BaAg2Zn3 [P6/mmm, no. 191]
functional: DFT (r2SCAN)
ΔEf: -0.17 eV atom⁻¹

Ru5Ir3 [Pmm2], (021) surface
functional: DFT (r2SCAN)
surface energy per unit area: 3.00 J/m^2

CaSnSiO5 [C2/c]
functional: derived from HSE06, and from the study of self-trapping (r2SCAN+rVV10, with the carrier's self-interaction removed)
calculated band-gap energy reduced by the depth of the small hole polaron level: 3.07 eV

ordered Mn3Ge0.5Si0.5 [P4/mmm, no. 123]
functional: DFT (r2SCAN)
calculated density: 7.19 g cm⁻³
energy relative to competing phases: 1 meV/atom
cohesive energy: 3.70 eV atom⁻¹
DOS(EF): 0.44 per eV per atom